Simulation summary

We ran PBE on the (110) surface of WMoN (Imma) (7.5 Å film) and found that its surface energy is 2.62 J/m².
We ran PBEsol on a (100)-oriented surface of MgCo₃O₄ (C2/m) (14.3 Å film) (remark: not the ground state; doubtful) and found that its surface energy is 1.29 J/m².
When the (11-20) surface of ScAlO3 (R3c) (7.7 Å film) is calculated with MACE-MPA-0 (machine-learned potential), the surface energy is 1.41 J/m².
We ran r2SCAN on a (110)-oriented surface of CsRb₃ (Fm3̄m) (12.0 Å film) (remark: doubtful: it includes the strain energy of another functional's geometry) and found that its surface energy is 0.08 J/m².
When the (100) surface of Ti5VN6 (C2/m) (18.8 Å film) is calculated with LDA (remark: doubtful: it includes the strain energy of another functional's geometry), the surface energy is 1.56 J/m².
We ran PET-OMat-S (machine-learned potential) on the (11-20) surface of HfWN2 (P-6m2) (4.4 Å film) and found that its surface energy is 2.03 J/m².
We ran PBEsol on a (100)-oriented surface of Cd₂Hg₃SeTe₄ (Imm2) (4.6 Å film) and found that its surface energy is 0.18 J/m².
We ran MACE-MPA-0 (machine-learned potential) on a (100)-oriented surface of MoP₂ (C2/m) (14.7 Å film) and found that its surface energy is 1.50 J/m².
When a (100)-oriented surface of LaSbTe (P4/nmm) (8.8 Å film) is calculated with LDA (remark: doubtful: it includes the strain energy of another functional's geometry), the surface energy is 0.86 J/m².
We ran PBEsol on the (0001) surface of hcp Ru (P63/mmc) (4.3 Å film) and found that its surface energy is 2.94 J/m².
When a (110)-oriented surface of zinc blende GaN (6.4 Å film) is calculated with PBE (remark: doubtful: it includes the strain energy of another functional's geometry), the surface energy is 1.72 J/m².
We ran PBEsol on a (010)-oriented surface of orthorhombic Ni₂Si (3.7 Å film) and found that its surface energy is 2.23 J/m².